First-principles data

compound & symmetry & system & theory & ⟨d(Li–O)⟩ over 2 O neighbors of the defect Li [angstrom] \\
\hline
monoclinic HfO2 & P21/c & interstitial Li, charge +1, C1 symmetry & PBEsol at r²SCAN's lattice & 1.837 \\